Calculations on AgYS2 (P3m1) with SevenNet-0+D3(BJ) (machine-learned potential) yield an elastic stiffness coefficient c11 of 96.85 GPa, an elastic stiffness coefficient c12 of 52.88 GPa, an elastic stiffness coefficient c13 of 48.72 GPa, an elastic stiffness coefficient c33 of 95.47 GPa and an elastic stiffness coefficient c44 of -1.55 GPa.